DFT results

compound  space group  case  method  mean outward relaxation of the nearest neighbours around the defect [angstrom]  displacement d<sub>max</sub> of the most displaced host atom [angstrom]
TiMoSiC3  P3m1  neutral C vacancy (site 2 of 6), 48-atom cell  r²SCAN  -0.166  0.200
ordered Sn<sub>0.375</sub>Si<sub>0.625</sub>  P-4m2  neutral Si antisite on the Sn site (Si<sub>Sn</sub>) (site 1 of 2), 32-atom cell  GGA-PBEsol  -0.173  0.184
Nb2Pd9Bi  P4/mmm  neutral Pd vacancy (site 4 of 4), 24-atom cell  r²SCAN  -0.026  0.258
MgPt<sub>2</sub>  I4<sub>1</sub>/amd  neutral vacant Pt site (Va<sub>Pt</sub>) (next to 6 Mg and 6 Pt), 24-atom cell  r²SCAN  -0.002  0.070
KC<sub>2</sub>N<sub>2</sub>I  C2/m  neutral vacant K site (Va<sub>K</sub>), 24-atom cell  r²SCAN  0.284  0.370
La5AgTe8  I-4  neutral Te vacancy (site 1 of 2), 28-atom cell  r²SCAN  0.124  2.142
Hf<sub>6</sub>C<sub>3</sub>N<sub>2</sub>O  P-1  neutral N antisite on the C site (N<sub>C</sub>) (site 1 of 2), 36-atom cell  r²SCAN  0.013  0.029
Al<sub>2</sub>Ge<sub>2</sub>O<sub>7</sub>  P2<sub>1</sub>/m  neutral vacant O site (Va<sub>O</sub>) (site 5 of 5), 44-atom cell  r²SCAN  0.118  0.309